Simulation summary

Calculations on a (100)-oriented surface of Al5Ni2Ti (I4/mmm) (slab thickness = 7.8 Å) with DFT (r2SCAN) yield a mean nearest-neighbour distance of 2.465 angstrom, a film thickness (nucleus to nucleus) of 6.051 angstrom and a minimum distance between any two atoms of 2.320 angstrom.

Calculations on the (100) surface of InBiS2 (P21/m) (12.5 Å film) with DFT (r2SCAN) yield a mean nearest-neighbour distance of 2.597 angstrom, a film thickness (nucleus to nucleus) of 10.96 angstrom and a minimum distance between any two atoms of 2.521 angstrom.

With DFT (PBEsol), we obtain for the (010) surface of Au3Sn2Bi (P21/m) (8.4 Å film) a mean nearest-neighbour distance of 2.788 angstrom, a film thickness (nucleus to nucleus) of 7.003 angstrom and a minimum distance between any two atoms of 2.707 angstrom.

With DFT (PBEsol), we obtain for a (0001)-oriented slab of Ni9Pt2Mn (~12 Å thick ({111} of the parent cubic lattice), outermost Ni replaced by Fe) a mean nearest-neighbour distance of 2.500 angstrom, a vertical distance between the top and bottom atoms of 10.41 angstrom and a first-neighbor distance from a substitutional site to the film's host atoms of 2.527 angstrom.